Calculated properties

WMo5N6 (#155) by r²SCAN+SOC => DOS within ~0.4 eV of EF 0.552 states/eV per atom
GeSiCSn (#6), point defect V(C)^0 (next to 1 Si), supercell of 32 atoms by r²SCAN+SOC => DOS within ~0.4 eV of EF 0.164 states/eV per atom